{"formula": "monoclinic HfO2", "sg": "P21/c", "case": "Mg on Hf's site next to N on O's site, charge +2, spin 1/2, on the O site with 3 Hf at a mean 2.08 Å, about C1 symmetry, nucleus: Hf with 7 O at 2.04 to 2.25 Å, 3.06 Å from the atom with the most spin", "xc": "DD-PBE0 on HSE06 geometries", "remark": "the isotropic part lacks core polarization", "isotropic ¹⁷⁷Hf hyperfine coupling a [MHz]": 26.6, "axial ¹⁷⁷Hf hyperfine coupling b (A∥ = a + 2b) [MHz]": 3.14}